Calculated properties

the Ag-Au-Sn compound AgAuSn₂ (space group P4/mmm, No. 123) (lattice fixed to that of AgInSn₂) was studied in DFT-PBEsol, where its N(E) within ~0.2 eV of E_F equals 0.471 states/eV per atom.
Within r2SCAN+D3(BJ), Sr2CdH6 (space group Fm-3m) is found to have a softest optical mode frequency at q = 0 (negative if unstable) of -268.8 1/cm, an ε_∞ (isotropic average) of 5.103, a long-wavelength refractive index n_∞ averaged over polarisation directions of 2.259 and a double refraction (n_e − n_o) of 0.000.
Within DFT-r2SCAN, Cl₃Mg₃P (space group Pm3̄m, No. 221) is found to have an isotropic shear modulus μ (Hill approximation) of 39.96 GPa, a Hill-averaged Young's modulus of 97.67 GPa, a c11 of 113.2 GPa, a c12 of 31.18 GPa and a c44 of 39.27 GPa.
the cesium rubidium vanadium nitride CsRbV₂N₄ (space group F4̄3m, No. 216) was studied in vdW-DF3-opt2, where its Debye temperature derived from elastic moduli equals 392.6 K.
the hafnium zirconium carbide Hf₃ZrC (space group Pm3̄m, No. 221) was studied in MACE-MPA-0 (machine-learned potential), where its polycrystalline longitudinal elastic wave velocity v_l equals 4.176 km s⁻¹, its polycrystalline shear wave velocity equals 2.223 km s⁻¹ and its Debye temperature derived from elastic moduli equals 277.2 K.
In5Cl2Br3 (space group C2/m) was studied in DFT-PBEsol, where its Debye temperature derived from elastic moduli equals 116.5 K.
the yttrium nickel boride YNiB₂ (space group Amm2, No. 38) (uniaxial strain ∥ [100]: +2.25%) was studied in CHGNet 0.3.0 (machine-learned potential), where its strain energy per atom equals 2.701 meV atom⁻¹ and its stress along the uniaxial loading direction (positive for tension) equals 2.800 GPa.
ordered InP₀.₂₅Sb₀.₇₅ (space group P3m1, No. 156) was studied in LDA+SOC, where its N(E) within ~0.2 eV of E_F equals 0.058 states/eV per atom.